Simulation summary

We ran WC on a (100)-oriented surface of tetragonal HfTaSi in P4/nmm (11.3 Å thick) and found that its density of states within about 0.2 eV of the Fermi energy is 0.724 states/eV per atom.
We ran PBEsol on a (110)-oriented surface of cubic NiCuAl2 in Fm-3m (10.3 Å thick) (remark: doubtful) and found that its density of states within about 0.2 eV of the Fermi energy is 0.341 states/eV per atom.
We ran r²SCAN on a (10-10)-oriented surface of hexagonal Pt5Al in P-62m (12.4 Å thick) and found that its density of states within about 0.2 eV of the Fermi energy is 0.985 states/eV per atom.
We ran PBEsol on tetragonal DyCuAs2 in P4/nmm (remark: doubtful: the run may have ended in a false, metastable or unconverged electronic or spin state) and found that its density of states within about 0.2 eV of the Fermi energy is 2.469 states/eV per atom and its DOS spin polarization near E_F is -86.91 %.
When the (010) surface of GaAlAsSb in Cm (8.0 Å film) is calculated with LDA, the density of states within about 0.2 eV of the Fermi energy is 0.482 states/eV per atom.
We ran HSEsol on a (11-20)-oriented surface of hexagonal CaHg2 in P6/mmm (4.9 Å thick) (remark: doubtful) and found that its density of states within about 0.2 eV of the Fermi energy is 0.510 states/eV per atom.
We ran LDA on rhombohedral SrNbO3 in R-3c and found that its density of states within about 0.2 eV of the Fermi energy is 0.264 states/eV per atom.
When a (110)-oriented surface of orthorhombic Pd2NiTe2 in Ibam (10.9 Å thick) is calculated with HISS, the density of states within about 0.2 eV of the Fermi energy is 0.365 states/eV per atom.
When a (100)-oriented surface of monoclinic V6Mo in C2/m (17.8 Å thick) is calculated with HSE06, the density of states within about 0.2 eV of the Fermi energy is 0.959 states/eV per atom.
We ran HSE06 on a (10-10)-oriented surface of hexagonal Hf3Zr3GaSb2 in P-62m (19.5 Å thick) and found that its density of states within about 0.2 eV of the Fermi energy is 0.538 states/eV per atom.
When a (110)-oriented surface of monoclinic Ag4Zn2Ga5 in C2/m (8.7 Å thick) is calculated with PBEsol, the density of states within about 0.2 eV of the Fermi energy is 0.304 states/eV per atom.
We ran r²SCAN+SOC on YSc2Sb3 in I4/mmm and found that its density of states within about 0.2 eV of the Fermi energy is 0.136 states/eV per atom.
When a (100)-oriented surface of orthorhombic NbPt2 in Immm (7.0 Å thick) is calculated with r²SCAN, the density of states within about 0.2 eV of the Fermi energy is 0.824 states/eV per atom.
When tetragonal Zr4Al in I4/m is calculated with r²SCAN+SOC, the density of states within about 0.2 eV of the Fermi energy is 1.191 states/eV per atom.
When the (100) surface of Sc2Ni2Si in Immm (7.8 Å film) is calculated with r²SCAN+rVV10, the density of states within about 0.2 eV of the Fermi energy is 0.727 states/eV per atom.
We ran BEEF-vdW on orthorhombic ScAgGa in Immm and found that its density of states within about 0.2 eV of the Fermi energy is 0.735 states/eV per atom.